Computed values

When an In atom (bonded to 5 O at 2.07 to 2.34 Å) in non-crystalline In-Zn oxide of metal composition In:Zn = 2:1 (quenched sample no. 6, free of defects) is calculated with HSE06 on r2SCAN geometries (remark: such values missed their lab check, which had only other elements; a learned potential made the glass), the indium-115 quadrupolar coupling C_Q is 175 MHz.